DFT results

Calculations on an osmium dopant on a hafnium site in monoclinic hafnium dioxide (No. 14) (charge 0, spin 1, about C1 symmetry, nucleus: Hf with 7 O at 2.04 to 2.29 Å, 3.35 Å from the atom with the most spin, mean of 2 alike) with HSE06 (remark: hardly checked against measurements for such a metal; the isotropic part lacks core polarization) yield an A_iso(¹⁷⁷Hf) of 8.19 MHz and a ¹⁷⁷Hf anisotropic hyperfine parameter b (A∥ = a + 2b) of 0.47 MHz.